DFT results

PBEsol run on WTa2(001) slab (#63), film thickness 9.2 Å finished: density of states within about 0.2 eV of the Fermi level = 0.935 states/eV per atom
PBEsol run on TiCeGe (#139) finished: density of states within about 0.2 eV of the Fermi level = 2.811 states/eV per atom, spin polarisation near the Fermi level = 40.98 %, largest spin moment on one atom = 0.572 μB
PBEsol run on RhLaGe (#109) finished: density of states within about 0.2 eV of the Fermi level = 0.625 states/eV per atom, shear modulus (Hill average) = 17.99 GPa, Young's modulus (Hill average) = 51.07 GPa, elastic constant C11 = 140.1 GPa, elastic constant C12 = 66.06 GPa, elastic constant C13 = 100.1 GPa
PBEsol run on Ir2AuZn3 (P4/mmm), (110) surface, 4.4 Å film finished: density of states within about 0.2 eV of the Fermi level = 1.040 states/eV per atom